According to rSCAN, Ca2Mg2CdO5 (space group Immm) (remark: doubtful: it includes the strain energy of another functional's geometry) has an energy of mixing from Mg4CdO5 and Ca4CdO5 in the Immm structure of 46.05 meV/atom.